Simulation summary

* (001) superlattice composed of the perovskites SrTiO3 and CaTiO3, 1 and 1 cation planes in turn, stress-free, space group Pmc21, pseudocubic axes a ≤ b, single domain at 0 K and fixed strain: r2SCAN+rVV10 with PBEsol's Born charges and ε∞ (remark: this method missed its lab check; the cell is polar, so this may be a frozen ferroelectric's response; omits the quantum motion that keeps real SrTiO3 non-polar) mean static permittivity 200, static permittivity normal to the layers 358, static permittivity along a 121, static permittivity along b 121, static permittivity along c 358
* HfO2 in the polar orthorhombic Pca2_1 structure with Ce replacing 6.25% of the cations, the dopants filling adjacent (001) cation planes of the polar phase in turn, Hf30Ce2O64 cell at its equilibrium lattice parameters: HSE06 mean static permittivity (at fixed strain) 22.0, static permittivity along the long axis a (at fixed strain) 19.3, static permittivity along b (at fixed strain) 23.6, static permittivity along the polar axis c (at fixed strain) 23.2
* Pca2₁ ZrO2:N (3.12% anion-site substitution, 1.56% of O sites vacant for charge compensation), (001) film, biaxial misfit strain +2%, Zr32O61N2 computational cell: r2SCAN+rVV10 (remark: not checked against measurements) mean static permittivity (at fixed strain) 27.3, static permittivity normal to the film (at fixed strain) 29.0, mean optical permittivity 5.13, static permittivity along the long axis a (at fixed strain) 22.8, static permittivity along b (at fixed strain) 30.0, static permittivity along the polar axis c (at fixed strain) 29.0
* monoclinic (P21/c) Hf0.5Zr0.5O2 with Gd on 12.5% of the cation sites and compensating vacancies on 3.12% of the O sites, clamped to the polar phase's (001) plane at +2% biaxial strain, in its own lowest orientation, one quasi-random Hf14Zr14Gd4O62 cell: LDA (remark: not checked against measurements) mean static permittivity (at fixed strain) 18.3, static permittivity normal to the film (at fixed strain, with its long axis in the film's plane and its twofold axis in the film's plane) 20.4, mean optical permittivity 4.99, lowest principal static permittivity (at fixed strain) 15.9, middle principal static permittivity (at fixed strain) 18.5, highest principal static permittivity (at fixed strain) 20.4